r²SCAN molecular dynamics gives the recoil ejection of Ge from the surface of Ge(100)-(2×1), with one H on each dimer atom (kick along the outward normal to the Ge atom, which has 4 Ge-Ge bonds to the surface and lies 2.72 Å below the highest atom, 1.28 nm² cell at 0 K, one trajectory after a recoil of 10.96 eV) a Ge height change z(90.62 fs) − z(0) of 3.54 Å, a Ge height change z(108.22 fs) − z(0) of 4.02 Å, a Ge height change z(130.22 fs) − z(0) of 4.53 Å, a Ge height change z(154.42 fs) − z(0) of 5.01 Å, a Ge height change z(185.22 fs) − z(0) of 5.52 Å and a Ge height change z(222.62 fs) − z(0) of 6.02 Å.